Computed values

Task: estimate the GGA-PBE result for indium aluminum oxide (InAlO3) (Cm).
Answer: average nearest-neighbor distance around Al (CN = 4) 1.890 Å

Q: What does GGA-PBEsol give for InAlB4N6 (Cm)?
A: The average nearest-neighbor distance around Al (CN = 4) is 1.880 Å and the average nearest-neighbor distance around B (CN = 4) is 1.632 Å.

Task: estimate the GGA-PBEsol result for aluminum indium arsenide (Al2InAs3) (Cmc21).
Answer: average nearest-neighbor distance around Al (CN = 4) 2.459 Å

Q: What does GGA-PBE give for aluminum indium nitride (AlInN2) (Cm)?
A: The average nearest-neighbor distance around Al (CN = 4) is 1.947 Å.

Q: What does GGA-PBEsol give for Al3GaSb3Bi (Pmm2)?
A: The average nearest-neighbor distance around Al (CN = 4) is 2.692 Å.

Q: What does GGA-PBEsol give for InGaScAl3N6 (Cm)?
A: The average nearest-neighbor distance around Al (CN = 4) is 1.913 Å and the average nearest-neighbor distance around Sc (CN = 4) is 2.081 Å.

Q: What does GGA-PBE give for lithium aluminum gallium oxide (Li4Al3GaO8) (C2)?
A: The average nearest-neighbor distance around Al (CN = 4) is 1.780 Å and the average nearest-neighbor distance around Ga (CN = 4) is 1.866 Å.

Q: What does GGA-PBE give for In3AlGaAsSb4 (Cm)?
A: The average nearest-neighbor distance around Al (CN = 4) is 2.648 Å and the average nearest-neighbor distance around Ga (CN = 4) is 2.701 Å.

Q: What does r²SCAN give for In2AlGaP2As2 (Fmm2)?
A: The average nearest-neighbor distance around Al (CN = 4) is 2.432 Å.

Q: What does GGA-PBE give for AlGa2As2Sb (P1)?
A: The average nearest-neighbor distance around Al (CN = 4) is 2.557 Å.

Q: What does r²SCAN give for Al8P3As2Sb3 (Pm)?
A: The average nearest-neighbor distance around Al (CN = 4) is 2.510 Å.

Q: What does GGA-PBE give for AlB2P3 (Cmc21)?
A: The average nearest-neighbor distance around Al (CN = 4) is 2.354 Å.

Task: estimate the LDA result for Al3Ga3As2Sb4 (C222).
Answer: average nearest-neighbor distance around Al (CN = 4) 2.573 Å

Task: estimate the GGA-PBE result for indium gallium aluminum oxide (InGaAl2O6) (Cm).
Answer: average nearest-neighbor distance around Al (CN = 4) 1.796 Å

Q: What does GGA-PBEsol give for AlIn3P3As (Amm2)?
A: The average nearest-neighbor distance around Al (CN = 4) is 2.431 Å.

Q: What does r²SCAN give for aluminum gallium phosphide (AlGaP2) (Cm)?
A: The average nearest-neighbor distance around Al (CN = 4) is 2.429 Å.

Task: estimate the r²SCAN result for InAl3As3Sb (Cm).
Answer: average nearest-neighbor distance around Al (CN = 4) 2.532 Å

Task: estimate the GGA-PBE result for AlIn2BN4 (Cm).
Answer: average nearest-neighbor distance around Al (CN = 4) 1.945 Å and average nearest-neighbor distance around B (CN = 4) 1.724 Å

Task: estimate the r²SCAN result for cadmium aluminum gallium sulfide (CdAlGaS4) (C2).
Answer: average nearest-neighbor distance around Al (CN = 4) 2.256 Å

Q: What does GGA-PBE give for scandium indium aluminum nitride (ScIn2Al3N6) (Cm)?
A: The average nearest-neighbor distance around Al (CN = 4) is 1.945 Å.